DFT (r2SCAN) run on intermetallic Zr2TiNbAl2 (space group P-6m2) finished: density = 5.61 g/cm³, energy above competing phases = 64 meV/atom, cohesive energy = 5.28 eV/atom, states at Fermi level = 0.73 per eV per atom
hybrid DFT (HSE06) run on CsCaN3O6 (space group R3) finished: volume = 16.0 Å³/atom
DFT (r2SCAN) run on rubidium sodium molybdenum oxide (RbNaMoO4) (space group P3) finished: net magnetic moment = 0.00 μB/atom
r2SCAN+U run on LaFeRhO6 (space group P21/m) finished: formation energy = -1.78 eV/atom
DFT (r2SCAN) run on intermetallic Fe2Co2RhIr3 (space group R3m) finished: volume = 13.3 Å³/atom
r2SCAN+rVV10 run on YLaB2N4 (space group R32) finished: density = 5.28 g/cm³, energy above competing phases = 47 meV/atom, cohesive energy = 6.67 eV/atom
DFT (r2SCAN) run on LiSr2Ir3 (space group R-3m) finished: net magnetic moment = 0.22 μB/atom
DFT-PBE run on intermetallic TaBi (space group P4/nmm) finished: density = 12.44 g/cm³, cohesive energy = 5.22 eV/atom, states at Fermi level = 1.04 per eV per atom